Simulation summary

r2SCAN predicts that Ni5Pt2Cu (No. 139) has a DOS(EF) of 1.13 per eV per atom.

r2SCAN+U gives Sc2V4O9 (No. 13) an electron effective mass along a direction 15° from [001] of 18 m₀ and a CB effective mass me* at 15° from the a* direction of 24 m₀.

r2SCAN+rVV10 predicts that Rb2SrInSb2 (No. 72) has an electric field gradient Vzz at Rb of -2.47 ×10²¹ V/m², an EFG asymmetry parameter η at the Rb site of 0.92, a magnitude of e²qQ/h at the Rb site of 7.96 MHz, a highest Rb NQR frequency of 4.51 MHz, an electric field gradient Vzz at Sr of 2.69 ×10²¹ V/m² and an EFG asymmetry parameter η at the Sr site of 0.06.

r2SCAN+rVV10 gives C18H16CuNa2O16 (No. 2) a saturation magnetisation μ_0M_s of 0.024 T.

r2SCAN gives YRu2IrB (No. 123) a mean net atomic charge of Y from Bader analysis of 1.72 e, a mean net atomic charge of Ru from Bader analysis of -0.32 e, a mean net atomic charge of Ir from Bader analysis of -0.88 e and a mean net atomic charge of B from Bader analysis of -0.21 e.

r2SCAN+rVV10 predicts that Li2ReCl6 (No. 148) has an electron effective mass m* of 7.40 m₀.

r2SCAN+U predicts that BaCu(CO3)2 (No. 2) has a mean net atomic charge of Ba from Bader analysis of 1.70 e, a mean net atomic charge of Cu from Bader analysis of 1.31 e, a mean net atomic charge of C from Bader analysis of 2.35 e and a mean net atomic charge of O from Bader analysis of -1.29 e.

r2SCAN predicts that Y2RhAl4Ge2 (No. 139) has an average interband dielectric loss factor ε″ over the 800–2500 nm band of 22.